First-principles data

Task: estimate the r2SCAN, with independent particles result for Ca3Ga3Al in C2/m.
Answer: imaginary part of the film's refractive index at 193 nm 1.91 and Re(ñ) of the film at 193 nm 1.04

Q: What does r2SCAN+rVV10 give for Sc4SbTe4 in C2/m?
A: The ρ is 5.44 g/cm³, the E_hull (compound itself excluded from the hull) is 6 meV atom⁻¹, the E_coh is 4.67 eV atom⁻¹ and the total density of states (TDOS) at EF is 0.30 per eV per atom.